Simulation summary

Q: What does r²SCAN+rVV10 give for an unsupported 5-cation-layer HfO2 (-111) slab cleaved from the monoclinic P21/c phase (NH3 adsorbed on both faces, 1 per 44 Å² on each) (remark: not checked against measurements; sensitive to the arrangement of H; the k-mesh can miss a band edge)?
A: The electron affinity (EA) based on the bulk conduction band edge, averaged over the top and bottom surfaces is 1.13 eV.